Simulation summary

Task: estimate the ωB97M-V with measured sublimation enthalpies result for the reaction MoO2(acac)2(g) + 6 SiH(CH3)3(g) → Mo(s) + 6 Si(CH3)3(OH)(g) + 5/2 CHCCCH(g) + 9/2 H2(g) (acac: acetylacetonate) (remark: this method missed its lab check).
Answer: enthalpy change of the reaction at 298 K 3.94 eV

Q: What does ωB97M(2) with measured sublimation enthalpies give for the reaction Rh(C2H4)2(acac)(g) → Rh(s) + 2 C2H4(g) + 3/2 C2H2(g) + 2 CO(g) + 2 H2(g) (acac: acetylacetonate) (remark: the same calculation in ωB97M-V missed its lab check)?
A: The enthalpy change of the reaction at 298 K is 5.31 eV.

Task: estimate the ωB97M(2) with measured sublimation enthalpies result for the reaction Ir(EtCp)(cod)(g) + 30 H2O(g) → Ir(s) + 15 CO2(g) + 81/2 H2(g) (cod: 1,5-cyclooctadiene) (remark: the same calculation in ωB97M-V missed its lab check).
Answer: enthalpy change of the reaction at 298 K 13.06 eV

Q: What does ωB97M(2) with measured sublimation enthalpies give for the reaction Ru(tmm)(CO)3(g) + CH3OH(g) → Ru(s) + CH3C(CH2)CH3(g) + HCHO(g) + 3 CO(g) (tmm: trimethylenemethane) (remark: the same calculation in ωB97M-V missed its lab check)?
A: The enthalpy change of the reaction at 298 K is 1.78 eV.